DFT results

Ir2Pt4InSn (P4/mmm); DFT (r2SCAN); shear modulus G: 101 GPa; Young's modulus: 267 GPa